Simulation summary

Calculations on Pm-3m SrHg(110) on Pca21 Bi2MoO6(100) with r2SCAN+rVV10 with HSE06 band edges (remark: this method failed a lab check: a barrier's change between two metals on one substrate) yield a Schottky barrier to the conduction band of 0.0515 eV and a Schottky barrier to the valence band of 2.99 eV. With r2SCAN+rVV10 with HSE06 band edges, we obtain for W(110) on SiO2(001) (α-cristobalite structure) a Schottky barrier to the conduction band of 3.19 eV. Experimentally, W on SiO2 (amorphous) has a Schottky barrier for electrons of 3.6 eV (film, 300 K, photoelectric threshold, metal into oxide, internal photoemission). With r2SCAN+rVV10 with HSE06 band edges, we obtain for Sn(100) bonded to NaCl(110) (rock salt structure) a Schottky barrier to the conduction band of 3.13 eV. With r2SCAN+rVV10 with HSE06 band edges, we obtain for tetragonal Hf3Te2(001) on a corundum-type Mg4Nb2O9(0001) substrate (remark: this method failed a lab check: a barrier's change between two metals on one substrate) a Schottky barrier to the conduction band of 3.06 eV and a Schottky barrier to the valence band of 2.19 eV. With r2SCAN+rVV10 with HSE06 band edges, we obtain for the TiSe2/SnS monolayer junction (remark: this method failed a lab check: a barrier's change between two contacts, against spectra) a Schottky barrier to the conduction band of 1.85 eV and a Schottky barrier to the valence band of 0.283 eV. With r2SCAN+rVV10 with HSE06 band edges, we obtain for P63/mmc VP(10-10) on I4/mmm Ca2ZnN2(110) (remark: this method failed a lab check: a barrier's change between two metals on one substrate) a Schottky barrier to the conduction band of 0.227 eV and a Schottky barrier to the valence band of 1.37 eV. Calculations on trigonal ZrTe2(0001) on a fluorite CaF2(111) substrate, coincidence cell 2 with r2SCAN+rVV10 with HSE06 band edges (remark: this method failed a lab check: a barrier's change between two metals on one substrate) yield a Schottky barrier to the conduction band of 4.62 eV and a Schottky barrier to the valence band of 4.88 eV. With r2SCAN+rVV10 with HSE06 band edges, we obtain for Fm-3m Ni(100) on I41/a BaWO4(001) (remark: this method failed a lab check: a barrier's change between two metals on one substrate) a Schottky barrier to the conduction band of 1.70 eV and a Schottky barrier to the valence band of 4.51 eV.